orthorhombic Au-Ga-Al compound Au2GaAl6 [#71] by DFT-r2SCAN => mean Bader atomic volume of gold 39.3 Å3, mean Bader atomic volume of gallium 31.4 Å3, mean Bader atomic volume of aluminum 8.8 Å3